ωB97M-V/SMD//B3LYP-D4 run on the aqueous cleavage of the Si-N bond of SiH3-NHSiH3 (a cluster model of hydrogen-rich nitride or polysilazane) by acid hydrolysis with H3O⁺, 3 further explicit waters, etchant at 1 mol/L, associative path (remark: this method missed its lab check; rough, as its top isn't a saddle; ωB97M-V's Si-N barriers are far below those from measured etch rates) finished: gas-phase electronic component of the free-energy barrier at 25 °C = -61.0 kJ/mol, continuum solvation contribution to ΔG‡ at 25 °C = 47.1 kJ/mol, vibrational zero-point term in the activation Gibbs energy at T = 25 °C = 7.3 kJ/mol, ΔH‡_thermal (25 °C, excl. ZPE) = 1.3 kJ/mol, activation entropy term −TΔS‡ at 25 °C = 44.1 kJ/mol
DD-r2SCAN run on θ-Al2O3 in C2/m, Si on Al's site, in its lowest form at each charge (remark: not checked against measurements) finished: relaxation volume in charge state +1 with the Fermi level at the valence band maximum = -1.7 Å3, V_rel (q = +1, EF = CBM) = 5.5 Å3, biaxial strain coefficient of the formation energy ((001) plane, tensile strain positive) in charge state +1, Fermi energy at the valence-band maximum = 17 meV/%, dE_f/dε (uniaxial stress ∥ [100], tensile ε > 0, q = +1, EF = E_VBM) = -8 meV/%
RPBE//rev-vdW-DF2 run on the reaction cyclo[C(CH3)(SiCl2)CHCHCHCH]* → (MeCp)* + SiCl2* on Si-terminated PtSi(011) (axes b < a < c) (remark: a much lower path may exist) finished: forward barrier Ea,fwd, referenced to the adsorbed reactant = 1.29 eV
PBEsol run on perovskite BaTiO3 with 1 Y for Ti and 1 Nb for Ti in 8 formula units, lowest arrangement found, stress-free, space group Cm (remark: not checked against measurements) finished: min. optical phonon freq. at Γ (40 atoms/cell, no NAC) = 80 1/cm, max. optical phonon freq. at Γ (40-atom cell, no NAC) = 821 1/cm
PBE0-D3(BJ)//ωB97X-D3(BJ) run on the gas-phase dissociative ionization e⁻ + ZrCl(OMe)2 → ZrCl(OMe) + OCH3⁺ (rearranged) + 2 e⁻ (remark: not checked against measurements; a ground state's spin is unsure) finished: thermochemical threshold Eth(0 K) = 12.39 eV
LAK run on CrB-type SiY (remark: not checked against measurements) finished: Sharvin conductance per unit area through the (001) plane = 0.689 ×10¹⁵ S/m², Sharvin conductance per unit area through the (100) plane = 0.189 ×10¹⁵ S/m², Sharvin conductance per unit area through the (010) plane = 0.280 ×10¹⁵ S/m², Sharvin conductance per unit area through the (110) plane = 0.208 ×10¹⁵ S/m², Sharvin conductance per unit area through the (101) plane = 0.530 ×10¹⁵ S/m², Sharvin conductance per unit area through the (011) plane = 0.653 ×10¹⁵ S/m²
PBEsol run on amorphous SiO2 surface with 4.1 OH groups per nm², band of the rock of CH3 bonded to N (mixed with the antisymmetric deformation of CH3 bonded to N; the highest in wavenumber of 4 such; one mode per cell) at the reacting site after the step O-H* + O-Hf(C5H5)(NMe2)2* → (O)2Hf(C5H5)(NMe2)* + HNMe2 (earlier: HfCp(NMe2)3 binds at O-H and loses NMe2 as HNMe2), 1.5 nm² cell (remark: such values missed their lab check in r2SCAN+rVV10; one small patch, and a learned potential made the glass; the product may have lower forms) finished: vibrational frequency in the harmonic approximation = 1212 1/cm
RPBE on rescaled rev-vdW-DF2 geometries run on substitutional Pt impurity at a lattice site 4.6 Å beneath the (10-10) surface of Ru (remark: the same calculation in rev-vdW-DF2 missed its lab check on pure metals) finished: formation energy of substitutional Pt on the Ru site (referenced to the elemental solids) = -0.07 eV
r2SCAN+rVV10 run on HfO2 + 3.12 at.% Be (cation basis), orthorhombic Pbca, antipolar, with 1.56% of O sites empty to balance the dopant charge, stress-free, one quasi-random Hf31BeO63 cell finished: mean Bader charge on Be atoms = 1.76 e, mean Bader charge on Hf atoms = 2.73 e, mean Bader charge on O atoms = -1.37 e
RPBE on rescaled r2SCAN geometries run on an extra H atom in amorphous Pd78Cu6Si16, mean over cells, without zero-point energy (remark: the same calculation in r2SCAN missed its lab check on diffusion barriers; a lowest site has an imaginary mode, so a lower one may exist; for H in metallic glasses such barriers are mostly above the measured ones; a learned potential made the glass) finished: diffusion activation energy ED = 0.28 eV
rev-vdW-DF2 run on AlH3I adsorbed on the Al/Sc-terminated Al3Sc(111) surface (remark: a pose with a barely broken bond is lower; some starts fell apart, so it may be short-lived) finished: net QTAIM charge on the adsorbate = -1.98 e, work function change upon adsorption at one adsorbate per 1.16 nm² = 0.29 eV, highest harmonic vibrational frequency of the adsorbate = 1137 1/cm
r2SCAN+rVV10//PBE0-D3(BJ) run on gas-phase reaction Al(C2H5)2Br → Al(C2H5)2 + Br (remark: not checked against measurements) finished: reaction enthalpy at 298 K = 439.9 kJ/mol